Computed values

Formula, Symmetry, Method, Average nearest-neighbor distance around Te (CN = 9) [Å]
ordered CsKTe₀.₅Se₀.₅, Imma, r²SCAN, 3.744